First-principles data

The (010) surface of TiCo6Al5 [Cmmm] (12.0 Å film) was studied in PBEsol, where its density of states within about 0.2 eV of the Fermi level equals 0.538 states/eV per atom.

A sheet of TaBSe [R-3m] (2 layers) was studied in r2SCAN, where its density of states within about 0.2 eV of the Fermi level equals 0.184 states/eV per atom.

The (100) surface of TiNb4 [C2/m] (13.4 Å film) was studied in optB88-vdW, where its density of states within about 0.2 eV of the Fermi level equals 1.439 states/eV per atom.

Within r2SCAN+SOC, AgAu4Nb [P4/mmm, No. 123] is found to have a density of states within about 0.2 eV of the Fermi level of 0.475 states/eV per atom.

Within TM, a L10 PtV(101) slab (19.8 Å thin film) is found to have a density of states within about 0.2 eV of the Fermi level of 0.866 states/eV per atom.

Within r2SCAN+D3(BJ), a GeN2Sr6(010) slab [C2/m, No. 12] (5.3 Å thin film) is found to have a density of states within about 0.2 eV of the Fermi level of 0.418 states/eV per atom.

AgTi4Zn [P4/mmm, No. 123] was studied in PBEsol, where its density of states within about 0.2 eV of the Fermi level equals 0.777 states/eV per atom, its shear modulus (Hill average) equals 51.70 GPa, its Young's modulus (Hill average) equals 136.2 GPa, its elastic constant C11 equals 195.7 GPa, its elastic constant C12 equals 58.25 GPa and its elastic constant C13 equals 116.4 GPa.

Within HSE06, the (110) surface of Ni4Zn [I4/m] (7.8 Å film) (remark: doubtful: the cells may be in different spin or electronic states, so their differences needn't come from the stated change) is found to have a density of states within about 0.2 eV of the Fermi level of 0.272 states/eV per atom, a spin polarisation near the Fermi level of 1.44 % and a largest spin moment on one atom of 0.922 μB.